DFT results

C2Hf3N2Nb (space group R3m) (with the lattice vectors of Ti3NbC2N2) was studied in AM05, where its density of states within about 0.2 eV of the Fermi level equals 0.242 states/eV per atom. Within LDA, Al4Au3Ru (space group P4/mmm) (with the lattice vectors of RuPt3Al4) is found to have a density of states within about 0.2 eV of the Fermi level of 0.358 states/eV per atom. Within PBEsol, AlNi4Si3Y2 (space group P-4m2) ((001) plane strained biaxially by +0.8%) (remark: doubtful) is found to have a density of states within about 0.2 eV of the Fermi level of 0.533 states/eV per atom. Ba3ScO (space group Pm-3m) was studied in WC, where its density of states within about 0.2 eV of the Fermi level equals 1.569 states/eV per atom, its shear modulus (Hill average) equals 14.27 GPa, its Young's modulus (Hill average) equals 37.69 GPa, its elastic constant C11 equals 46.13 GPa, its elastic constant C12 equals 29.54 GPa and its elastic constant C44 equals 20.52 GPa. Within r2SCAN, CGe5Si4 (space group Imm2) (P = 10 GPa) is found to have a density of states within about 0.2 eV of the Fermi level of 0.036 states/eV per atom. C2PbSc4Zn (space group P-6m2) was studied in PBEsol, where its density of states within about 0.2 eV of the Fermi level equals 0.760 states/eV per atom, its shear modulus (Hill average) equals 41.78 GPa, its Young's modulus (Hill average) equals 107.9 GPa, its elastic constant C11 equals 180.0 GPa, its elastic constant C12 equals 58.35 GPa and its elastic constant C13 equals 46.64 GPa. Au2CNPb4Rh2 (space group I4/mmm) was studied in LDA (remark: doubtful), where its density of states within about 0.2 eV of the Fermi level equals 0.413 states/eV per atom. GePRu2Y (space group I4mm) was studied in PBEsol, where its density of states within about 0.2 eV of the Fermi level equals 0.350 states/eV per atom. Zr3S4Te2 (space group P3m1) (at 4.5 GPa) was studied in rev-vdW-DF2, where its density of states within about 0.2 eV of the Fermi level equals 0.287 states/eV per atom. CaZn2As2 (space group P4/nmm) (on the lattice of CaCu2As2) was studied in HSE06 (remark: doubtful), where its density of states within about 0.2 eV of the Fermi level equals 0.455 states/eV per atom. Nb4CrOsB4 (space group P4/m) was studied in WC, where its density of states within about 0.2 eV of the Fermi level equals 0.497 states/eV per atom. Within PBEsol, Au5In2Sn2 (space group P-3m1) is found to have a density of states within about 0.2 eV of the Fermi level of 0.347 states/eV per atom. Within PBEsol, Ag2Ge2Sm (space group I4/mmm) is found to have a density of states within about 0.2 eV of the Fermi level of 2.358 states/eV per atom, a spin polarisation near the Fermi level of 88.27 % and a largest spin moment on one atom of 5.419 μB. Within PBEsol, CoMo2Si2 (space group C2/m) is found to have a density of states within about 0.2 eV of the Fermi level of 0.717 states/eV per atom. Within PBEsol, HfMgPtZn (space group P42/mmc) ((001) plane strained biaxially by +3.6%) is found to have a density of states within about 0.2 eV of the Fermi level of 0.432 states/eV per atom and a mean in-plane stress, positive in tension of 3.814 GPa. HfN3NbZr (space group P3m1) was studied in HSE06, where its density of states within about 0.2 eV of the Fermi level equals 0.279 states/eV per atom. CGaNb2 MAX phase (under uniaxial strain of +0.8% in the [11-20] direction) was studied in r2SCAN, where its density of states within about 0.2 eV of the Fermi level equals 0.425 states/eV per atom, its energy relative to the unstrained cell equals 0.704 meV/atom and its uniaxial stress, positive in tension equals 1.917 GPa. Within LDA, Se2Ta (space group Fmm2) is found to have a density of states within about 0.2 eV of the Fermi level of 0.825 states/eV per atom and a mean Fermi velocity of 2.634 10⁵ m/s. Within HSE12s, Hf2NZr (space group Cmmm) is found to have a density of states within about 0.2 eV of the Fermi level of 0.341 states/eV per atom, a mean Fermi velocity of 4.833 10⁵ m/s, a shear modulus (Hill average) of 84.26 GPa, a Young's modulus (Hill average) of 212.4 GPa, a Poisson's ratio (Hill average) of 0.260 and a longitudinal speed of sound in a polycrystal of 4.901 km/s. D03 Ni3Sn was studied in HSE06, where its density of states within about 0.2 eV of the Fermi level equals 0.426 states/eV per atom and its mean Fermi velocity equals 7.785 10⁵ m/s. Within v2-sregTM, C2Nb4PSi (space group P-6m2) is found to have a density of states within about 0.2 eV of the Fermi level of 0.328 states/eV per atom. FePdS2 (space group P-6m2) (under uniaxial strain of -2% in the [0001] direction) was studied in LDA, where its density of states within about 0.2 eV of the Fermi level equals 0.794 states/eV per atom, its mean Fermi velocity equals 3.036 10⁵ m/s, its largest spin moment on one atom equals 0.000 μB and its spin polarisation near the Fermi level equals -14.52 %. PdNi2InSb (space group P3m1) was studied in LDA (VWN), where its density of states within about 0.2 eV of the Fermi level equals 0.553 states/eV per atom. GaIn3SeTe3 (space group Cm) (under uniaxial strain of -1.5% in the [010] direction) was studied in r2SCAN, where its density of states within about 0.2 eV of the Fermi level equals 0.402 states/eV per atom, its energy relative to the unstrained cell equals 1.089 meV/atom and its uniaxial stress, positive in tension equals -0.763 GPa. Within r2SCAN, Fe4MnPd3 (space group P4/mmm) is found to have a density of states within about 0.2 eV of the Fermi level of 0.567 states/eV per atom, a spin polarisation near the Fermi level of -53.98 % and a largest spin moment on one atom of 3.568 μB. Within LDA, Hf4Mn (space group I4/m) is found to have a density of states within about 0.2 eV of the Fermi level of 0.987 states/eV per atom. Within LDA, CrV4 (space group R-3m) (under uniaxial strain of -3% in the [0001] direction) is found to have a density of states within about 0.2 eV of the Fermi level of 1.478 states/eV per atom. Ag2MgY (space group P63/mmc) (with the lattice vectors of MgYCu2) was studied in PBEsol, where its density of states within about 0.2 eV of the Fermi level equals 0.660 states/eV per atom. Within LDA, Ni3In (space group P63/mmc) (at 16 GPa) is found to have a density of states within about 0.2 eV of the Fermi level of 1.276 states/eV per atom, a spin polarisation near the Fermi level of -13.56 % and a largest spin moment on one atom of 0.080 μB. Ga4TaZr (space group P6/mmm) was studied in PBEsol, where its density of states within about 0.2 eV of the Fermi level equals 0.802 states/eV per atom. Within LDA, WNi7 (space group P-6m2) is found to have a density of states within about 0.2 eV of the Fermi level of 1.027 states/eV per atom. Within r²SCAN+rVV10, In5Pd (space group P4/mmm) (+1.5% strain along the [110] axis, no transverse cell relaxation) is found to have a density of states within about 0.2 eV of the Fermi level of 0.358 states/eV per atom, an energy relative to the unstrained cell of 1.474 meV/atom and a uniaxial stress, positive in tension of 1.210 GPa.